DFT results

Al3AsPSb (C2221), neutral interstitial P (P_i), 24-atom cell, from the pure elements | LAK (remark: doubtful: it includes the strain energy of another functional's geometry) | E_form 3.24 eV
As2Ga7P2Sb3 (Cm), neutral missing Ga atom (VGa) (site 6 of 7), 42-atom cell, from the pure elements | r2SCAN (remark: doubtful) | E_form 2.04 eV
barium palladium germanide BaPd2Ge (P63/mmc), neutral missing Pd atom (VPd), 32-atom cell, from the pure elements | r2SCAN | E_form 0.93 eV
ordered Sn0.375Ge0.5625Si0.0625 (Cm), neutral missing Sn atom (VSn) (site 6 of 6), 32-atom cell, from the pure elements | HSE06 (remark: doubtful: it includes the strain energy of another functional's geometry) | E_form 1.77 eV
Ru3IrCu2Al6 intermetallic (P4/mmm), neutral missing Ir atom (VIr), 48-atom cell, from the pure elements | PET-MAD-S 1.6 (machine-learned potential) | E_form 1.71 eV
Br2Cl2Cs2Pt (Pmm2), neutral missing Cl atom (VCl), 28-atom cell, from the pure elements | PBEsol | E_form 2.96 eV
Ag3GeS4 (I-42m), neutral missing Ge atom (VGe), 32-atom cell, from the pure elements | HSE06 (remark: doubtful: it includes the strain energy of another functional's geometry) | E_form 5.89 eV
Hf2NbAg (P4/mmm), neutral Nb vacancy, 32-atom cell, from the pure elements | PBEsol | E_form 2.03 eV
ordered RbAsS0.5Se1.5 (P1), neutral interstitial S (S_i), 32-atom cell, from the pure elements | LDA (remark: doubtful: it includes the strain energy of another functional's geometry) | E_form -0.05 eV
zirconium lead antimonide Zr5Pb3Sb (P63/mcm), neutral Pb on the Zr site (PbZr) (8-fold site), 36-atom cell, from the pure elements | PET-MAD-S 1.6 (machine-learned potential) | E_form 1.92 eV
L12 Ir3Sc (Pm-3m), neutral missing Ir atom (VIr), 32-atom cell, Sc-rich | r2SCAN | E_form 1.23 eV
Hf2GaN (R3m), neutral Ga-on-Hf antisite (site 1 of 2), 28-atom cell, from the pure elements | PET-OMat-S (machine-learned potential) | E_form 2.56 eV
β-BiCsS2, neutral missing S atom (VS) (6-fold site), 32-atom cell, from the pure elements | MS0 (remark: doubtful: it includes the strain energy of another functional's geometry) | E_form 1.64 eV
MgYSc2Cu4 intermetallic (R-3m), neutral Y on the Mg site (YMg), 32-atom cell, from the pure elements | optPBE-vdW (remark: doubtful: it includes the strain energy of another functional's geometry) | E_form 0.43 eV
titanium palladium silicide Ti2PdSi2 (C2/m), neutral missing Ti atom (VTi) (site 1 of 2), 30-atom cell, from the pure elements | r2SCAN+rVV10+SOC (remark: doubtful: it includes the strain energy of another functional's geometry) | E_form 2.83 eV
mercury zinc telluride HgZn2Te3 (Cm), neutral Te on the Hg site (TeHg), 30-atom cell, from the pure elements | r2SCAN | E_form 1.91 eV